First-principles data

## Sn4Ga3MgSr2 [P-4m2], neutral tin vacancy defect (site 3 of 3), simulation box of 30 atoms
DFT (r2SCAN) results
remark: doubtful: a label or description may not fit the structure that was computed
average outward displacement of the defect's nearest neighbors: -0.745 angstrom
maximum atomic displacement in the host lattice: 2.268 angstrom